First-principles data

- WAs2 (space group C2/m, #12): r2SCAN+rVV10 theoretical band gap 0.00 eV
- ZrSb2 (space group P4/nmm, #129): r2SCAN+rVV10, from the optical spectrum plasma energy of the free electrons 4.20 eV
- Mg2Ga2Al (space group I4/mmm, #139): r²SCAN density 3.86 g/cm³, energy above competing phases 129 meV/atom, cohesive energy 2.55 eV/atom, states at Fermi level 0.35 per eV per atom
- KNbO3 (space group Pnma, #62): r²SCAN lowest optical vibration 109 cm⁻¹, lowest polar vibration 174 cm⁻¹, width of negative permittivity between 30 and 330 cm⁻¹ 93 cm⁻¹